Calculated properties

LDA run on polar orthorhombic (Pca21) ZrO2 with Sr on 3.12% of the cation sites and compensating vacancies on 1.56% of the O sites, (111) film at +3% biaxial strain, one quasi-random Zr31SrO63 cell (remark: not checked against measurements) finished: calculated bandgap energy (counting any defect levels) = 3.61 eV
RPBE run on H at the Σ5 (210)[001] symmetric tilt grain boundary in bcc W, one solute atom per 0.90 nm² (remark: the same calculation in r2SCAN missed its lab check) finished: segregation energy at the most stable site, relative to an interstitial site in bulk W (negative = favorable segregation) = -0.97 eV
r2SCAN-D4/SMD//B3LYP-D4 run on formation of Si(OH)3(OC(O)(CH3)) and Si(OH)4 from Si(OH)3(OSi(OH)3) and CH3COOH in water, undissociated molecules at 1 mol/L in pure water, no explicit solvent (remark: checked against only a few measurements) finished: G(products) − G(reactants) at 25 °C = 23.9 kJ/mol
ωB97M-V//ωB97X-D3(BJ) run on gas-phase dissociation SiMe2(NEtMe)⁺ → SiMe(NEtMe)⁺ + CH3 (remark: not checked against measurements) finished: E_diss at 0 K = 4.19 eV
HSE06 on r2SCAN+rVV10 geometries run on tetragonal (P42/nmc) phase of HfO2 doped with Al on 6.25% of cation sites, with 1.56% of the O sites vacant for charge compensation, clamped to the polar phase's (111) plane at -2% biaxial strain, in its own lowest orientation, one quasi-random Hf30Al2O63 cell (remark: not checked against measurements; the polar phase is strongly distorted; the tetragonal cell is distorted, and is tetragonal only on average) finished: shift of the highest occupied level from its position in the polar Pca2_1 film, using anion alignment = -0.06 eV, anion-aligned conduction band edge, with the polar Pca21 film's conduction band edge as zero = 0.19 eV
r2SCAN+rVV10 run on Si0.5Ge0.5(100)-(2×1) slab with every dimer atom bonded to a single F, etch step F(g) → F (on the site's own Ge), with the surface's Ge-F parted (the first reaction of F• near the Ge-Si back bond of (*Si)GeF3; once the site has reacted with 2 F2), at a site where one Ge atom starts bonded to F at 1.70, F at 1.74, F at 1.75, Si at 2.38 Å, 1.22 nm² cell (remark: its electronic state is in doubt; one random arrangement of the alloy) finished: ZPVE correction to ΔE_rxn (product relative to separated reactants) = 0.06 eV
r2SCAN run on La-doped layered hexagonal GaN (33.3% of cation sites, layers held flat), stress-free, one quasi-random Ga32La16N48 cell (remark: not checked against measurements) finished: energy relative to the wurtzite-type (B4) structure = 281.9 meV per formula unit
PBEsol (partly with r2SCAN force constants) + T-matrix and Boltzmann transport run on C (No. 227), N on a lattice site, neutral, 1 unpaired electron, 1e20 defects/cm³ (remark: the same calculation in r2SCAN missed its lab check; leaves out scattering by the defect's spin or reorientation; from a small supercell, whose images affect the defect strongly) finished: mean phonon-defect scattering rate τ⁻¹ at a frequency of 4 THz = 0.10 ns⁻¹, mean phonon-defect scattering rate τ⁻¹ at a frequency of 6 THz = 0.56 ns⁻¹, mean phonon-defect scattering rate τ⁻¹ at a frequency of 8 THz = 2.1 ns⁻¹, mean phonon-defect scattering rate τ⁻¹ at a frequency of 12 THz = 19 ns⁻¹, mean phonon-defect scattering rate τ⁻¹ at a frequency of 16 THz = 74 ns⁻¹, mean phonon-defect scattering rate τ⁻¹ at a frequency of 24 THz = 61 ns⁻¹
PBE0-D3(BJ)//ωB97X-D3(BJ) run on the gas-phase dissociative ionization e⁻ + ZnCpCl → ZnCl + Cp⁺ + 2 e⁻ (remark: not checked against measurements) finished: thermodynamic threshold (T = 0 K) = 11.06 eV
PBEsol ΔSCF on r2SCAN+rVV10 geometries run on aminated m-HfO2(001) surface with bridging NH2 and bridging OH coverages of 3.8 and 3.8 nm⁻², respectively, surface O atom (bonded to 4 Hf; 2.9 Å below the surface's top heavy atom; one of 8 alike) (remark: its lab check passed, but had no case like this; the surface is metastable, as it has a lower form) finished: vacuum-referenced O 1s core-level binding energy calibrated against one experimental peak = 535.16 eV, O 1s core-level shift with respect to the substrate line = 0.34 eV
PBEsol run on a 3-atom Ti cluster on Si(111), with one CH3 on each top Si atom, lowest form found, unreacted with the surface (remark: the same calculation in r2SCAN+rVV10 missed its lab check; an atom lies within the surface; includes the cost of raising sunken adatoms to the surface; rests on an intact structure that is metastable against reacting with the surface) finished: Eb = [n E_adatom/slab − E_cluster/slab − (n − 1) E_slab]/n = -0.78 eV
r2SCAN run on Mo (No. 229), He hopping between interstitial positions, at the highest saddle for diffusion in three dimensions, He next to 3 Mo finished: shortest He-Mo interatomic distance = 1.84 Å, He offset from the nearest ideal Mo position = 1.61 Å, He hop length = 1.12 Å
rev-vdW-DF2 run on Ru(CH2CHCHCH2)(PhEt) adsorbed on Ru(10-11), PhEt: ethylbenzene finished: nearest-neighbour distance from adsorbate Ru to surface Ru = 2.33 Å, nearest-neighbour C_ads–Ru_surf distance = 2.13 Å, intramolecular C–H bond length of the adsorbed species = 1.15 Å, longest C-C bond length in the adsorbate = 1.53 Å, longest intra-adsorbate Ru-C bond length = 2.18 Å
transition-state theory on r2SCAN+rVV10 with RPBE's prefactor run on single Ru adatom on the Co_0.75Si_0.25 top layer of Co(0001) (remark: not checked against measurements; the added element's arrangement is assumed) finished: single-path hopping rate in the most favourable direction at 25 °C = 2.2e+09 s⁻¹, single-path hopping rate in the most favourable direction at 100 °C = 9.7e+09 s⁻¹, single-path hopping rate in the most favourable direction at 250 °C = 5.2e+10 s⁻¹, single-path hopping rate in the most favourable direction at 400 °C = 1.3e+11 s⁻¹
HSE06 ΔSCF on r2SCAN+rVV10 geometries run on clean m-ZrO2(-111), Cl atom (in Cl4Si2; bonded to Si, and to Zr of the surface) of reacted Si2Cl6 (split into Cl4Si2 (on O and Zr) and 2 × Cl (on Zr)), coverage 0.75 per nm² (remark: its lab check passed, but had no case like this; other products may be lower) finished: Cl 2p3/2 core-electron binding energy (CEBE) from the adsorbate-free substrate's vacuum level on a scale anchored to one measured line = 205.64 eV
scalar-relativistic r2SCAN run on free pair of neutral vanadium and barium atoms, lowest electronic state found, head-on collision, by centre-of-mass energy (remark: not checked against measurements) finished: minimum internuclear distance at a collision energy of 300 eV = 0.866 Å, minimum internuclear distance at a collision energy of 1000 eV = 0.615 Å, minimum internuclear distance at a collision energy of 3000 eV = 0.4379 Å
optB88-vdW//rev-vdW-DF2 run on (10-11) intermetallic WAl5 surface (No. 182), outer planes as cut: Al/Al/Al/Al at depths of 0.0/0.3/0.6/0.9 Å, number 1 by rising energy of 2 such terminations, which differ deeper down (remark: not checked against measurements) finished: specific surface energy (at mid-range chemical potentials) = 1.41 J m⁻²
DLPNO-CCSD(T)/CBS//B3LYP-D4 plus ωB97M-V/SMD solvation run on aqueous reaction H3PO4 + Al(OH)2(OAlF2(H2O))(H2O) → P(O)(OH)2(OAlF2(H2O)) + Al(OH)3(H2O), undissociated molecules at 1 mol/L in pure water, no explicit solvent (remark: checked against only a few measurements) finished: G(products) − G(reactants) at 25 °C = 1.3 kJ/mol
RPBE ΔSCF on r2SCAN+rVV10 geometries run on bare Cu(111), O atom (bonded to C and Si, and to Cu of the surface) of intact adsorbed SiMe3(OMe), coverage 1.14 per nm² (remark: its lab check passed, but had no case like this) finished: O 1s core-level binding energy relative to EF (calibrated against one experimental peak) = 532.22 eV
r2SCAN on r2SCAN+rVV10 geometries run on am-InGaZnO4 with a surface OH concentration of 6.9 per nm², intact adsorbed C2H4, coverage 0.86 per nm² (remark: one small patch, and a learned potential made the glass; the surface is metastable, as it has a lower form; a bond of the surface opens) finished: vacuum-level shift upon adsorption (vs. the adsorbate-free surface) = -0.21 eV
r2SCAN-D4//PBE0-D3(BJ) run on gas-phase reaction MgCp(OSiMe3) → MgCp + OSiMe3 (remark: not checked against measurements) finished: bond dissociation enthalpy at 298 K = 459.3 kJ/mol
transition-state theory on r2SCAN+rVV10 run on organosilicate glass (SiCOH) with 25% of its bridges as Si-CH2-Si (Si32C16O48H32 model), reaction Si-O + H2O → Si-OH + H-O of one molecule with one Si-O bond, at one 1.63 Å bond picked for a low transition state, with the attacked Si bonded to 3 O and 1 C, and the leaving O to 2 Si at an angle of 138° to the bond (remark: not checked against measurements; the glass is a bond-switching model; the highest of 2 saddles; rough, as the saddle's unstable mode wasn't resolved; no tunnelling or back reaction) finished: pre-exponential factor including the ZPE term at 25 °C (log10 of the value in s⁻¹) = 11.2, log10 of the first-order rate constant in s⁻¹ at 400 °C for a molecule adjacent to the bond = 1.6, log10 of the number of reactions per bond per second at 400 °C when equilibrated with the gas at 1 bar = -1.2, pre-exponential factor including the ZPE term at 400 °C (log10 of the value in s⁻¹) = 11.0, log10 of the first-order rate constant in s⁻¹ at 900 °C for a molecule adjacent to the bond = 5.5, log10 of the number of reactions per bond per second at 900 °C when equilibrated with the gas at 1 bar = 1.6
ωB97M-V//ωB97X-D3(BJ) run on gas-phase dissociation HfCp2Me⁻ → HfCp2 + CH3⁻ (remark: not checked against measurements; a ground state's spin is unsure; more diffuse functions might bind the anion more) finished: E_diss at 0 K = 3.34 eV
B2GP-PLYP-D3(BJ)//ωB97X-D3(BJ) run on the gas-phase dissociation SnOI → SnO + I (remark: not checked against measurements) finished: bond dissociation energy at 0 K = 0.56 eV
HSE06 run on wurtzite AlN (No. 186), Ge substituting for N, charge 0, spin 1/2, about C1 symmetry, nucleus: N with 4 Al at 1.87 to 1.89 Å, 3.13 Å from the atom with the most spin, mean of 2 alike finished: ¹⁴N isotropic hyperfine coupling constant = 5.42 MHz, nitrogen-14 anisotropic hyperfine parameter (A∥ − a)/2 = 1.51 MHz, ¹⁴N nuclear quadrupole coupling constant = -0.57 MHz, nuclear quadrupole coupling asymmetry η = 0.74, integrated spin magnetization in the atom's Voronoi volume = 0.029 electrons, net s-electron spin within the atom's projector augmented-wave sphere = 0.002 electrons
LAK on r2SCAN geometries run on GaN (P63mc) at a doping level of 1.2×10²¹ cm⁻³ (2.78% substitution of N by S), periodic array of neutral dopants, at the undoped r2SCAN lattice, no spin-orbit coupling (remark: not checked against measurements) finished: EF − EC (undoped host with the same number of electrons in jellium) = 1.304 eV
r2SCAN+rVV10 run on single Au adatom on monolayer WSe2, unreacted with the surface (remark: this method missed its lab check) finished: adatom binding energy Eb, free-atom reference (positive = bound) = 0.95 eV
LC-ωPBE-D3(BJ)/SMD//B3LYP-D4 run on the aqueous cleavage of the Si-H bond of Si(SiH3)F2-H (a cluster model of silicon) by water, 3 further explicit waters, in pure water, associative path (remark: this method missed its lab check) finished: Gibbs free energy of association of the separated reactants into the reactant complex at 25 °C = 19.6 kJ/mol, ΔG‡(TS1) relative to separated reactants (Si–O formation + 2 H transfers, 25 °C) = 43.2 kJ/mol, Gibbs energy of the addition intermediate at 25 °C measured from the isolated reactants = 21.9 kJ/mol, Gibbs free energy of TS2 (Si–H bond cleavage with H transfer) relative to the separated reactants at 25 °C = 64.8 kJ/mol, Gibbs free energy of the product complex relative to the separated reactants at 25 °C = -78.5 kJ/mol
HSE06 on r2SCAN+rVV10 geometries run on Zn-Ti co-doped h-BN-like GaN (8.33% Zn, 8.33% Ti of cation sites), constrained to be planar, stress-free, one quasi-random Ga40Zn4Ti4N48 cell (remark: this method missed its lab check) finished: calculated bandgap energy (counting any defect levels) = 2.75 eV
r2SCAN run on 4H-SiC, N–vacancy complex (N_C–Vac_C), 4H polytype, charge 0, Cs symmetry, atom: the defect's N, with 3 Si as neighbours finished: maximum eigenvalue of the atom's 3×3 on-site Hessian block (all other atoms frozen) = 26.1 eV/Å², on-site force constant along the intermediate principal axis (all other atoms fixed) = 25.3 eV/Å², lowest eigenvalue of the single-atom Hessian (all other atoms frozen) = 10.4 eV/Å²
LDA on r2SCAN+rVV10 geometries run on free-standing (110) film of 11 cation layers cut from zinc blende (F-43m) GaN, indexed on a 4.5 × 4.5 × 4.5 Å cell, bare (remark: not checked against measurements) finished: specific surface energy (mean of both faces) = 2.12 J m⁻², E_rel (ref. bulk WZ, P63mc) = 356.1 meV per cation, energy of the crystal that it was cut from relative to the bulk wurtzite (P63mc) phase = 11.4 meV per cation, unsigned vacuum potential jump ΔV_vac between opposite faces = 0.00 eV
PBEsol run on rutile SnO2, F hopping between interstitial positions, path: the lowest for long-range travel along one line, charge +1 (remark: not checked against measurements) finished: diffusion barrier = 1.39 eV